Q: What does r2SCAN+rVV10 give for the (0001) surface of trigonal MgNiO3 (P-31c, no. 163)?
A: The VBM depth below vacuum (semi-local functional) is 8.13 eV and the E_vac − E_CBM (semilocal DFT) is 6.73 eV.

Q: What does HSE06+D3 give for tetragonal HgInGaS4 (I-4, no. 82)?
A: The average volume per atom is 23.5 A^3/atom.